ordered PdTe$_{1.75}$S$_{0.25}$ [R3]; PET-OMat-S (machine-learned potential) (remark: doubtful: the cell and its end members may not have kept one structure); E$_{mix}$ (ref. PdTe$_2$ and PdS$_2$, both Pa$\bar{3}$) 25.16 meV atom⁻¹
ordered PdTe$_{0.5}$S$_{1.5}$ [P2$_1$]; DFT (PBE) (remark: doubtful: the cell and its end members may not have kept one structure); E$_{mix}$ (ref. PdTe$_2$ and PdS$_2$, both Pa$\bar{3}$) 96.36 meV atom⁻¹